Calculated properties

Cd6ZnSe3Te4 (Cm, monoclinic) by PET-OMat-S (machine-learned potential) => bulk modulus 39 GPa
Zr5Ni2 (C2/c, monoclinic) by DFT-PBEsol => bulk modulus 109 GPa
Sr3Mg3CdLa (I4mm, tetragonal) by PET-MAD-S 1.6 (machine-learned potential) => bulk modulus 24 GPa
Be2ZnCdSTe3 (C2, monoclinic) by MACE-MPA-0 (machine-learned potential) => bulk modulus 54 GPa